DFT results

GGA-PBEsol run on CrTi2Zr2N5(1 1 0) surface in I4/mmm, 6.6-Å-thick slab finished: N(E) within ~0.2 eV of EF = 0.328 states/eV per atom, spin polarisation of the electronic states near the Fermi level = -5.55 %, highest spin moment of any atom = 2.644 μB